1. AgAl31Sb8As24 (R3m): r²SCAN+rVV10 bulk elastic modulus 70 GPa
2. LaPd₃O₄ (Pm3̄n), (211) surface plane, slab: large: RPBE RPBE-calculated adsorption energy E_ads for CO -1.49 eV
3. Ti₅Te₄ (I4/m), face: (1 1 0): GGA-PBEsol surface energy γ of the (110) face with its energetically favored termination 0.52 J m-2, electron work function ϕ of the (110) facet in its energetically favoured termination 3.76 eV
4. CaB2O4 (Pbcn), compare: structure: LDA against the same structure relaxed again E − E_ref (LDA, ref: lower-energy structure in the trial report) 59 meV/atom
5. V₂PtC (P6₃/mmc): r²SCAN G-modulus 127 GPa, Young modulus 327 GPa
6. Mn₃GaAl₂ (Cmmm): r²SCAN G-modulus 76 GPa, Young modulus 181 GPa
7. Y3Ni2Ge3 (Cmcm): r²SCAN net magnetic moment μ 0.00 μB/atom
8. TaSeS (P3m1): r²SCAN+rVV10 crystal density 7.79 g/cm3, energy relative to competing phases 33 meV/atom, cohesive energy per atom 5.75 eV per atom, D(EF) 0.52 per eV per atom
9. BaHo₂FeS₅ (I4/mcm), (101) surface plane: r²SCAN (remark: perhaps lowered by a distortion) specific surface energy 0.63 J m-2
10. CdSnBr₄ (C2/m): HSE calculated VBM–CBM gap 2.96 eV
11. MnPt₆Sb (P4/mmm): r²SCAN bulk elastic modulus 218 GPa
12. Pd4Ge (P-1): r²SCAN G-modulus 36 GPa, Young modulus 101 GPa
13. Li₂Sr₂Nb₃O₁₀ (I4/mmm), (100) surface plane: r²SCAN+rVV10 work function 2.41 eV
14. LaCu3Al2 (Cmmm), (201) surface: r²SCAN work function 3.72 eV
15. LiNdO₂ (P2₁/c): r²SCAN bulk elastic modulus 116 GPa
16. Nd₂MgSnO₆ (P2₁/c): r²SCAN+rVV10 heat of formation -3.11 eV per atom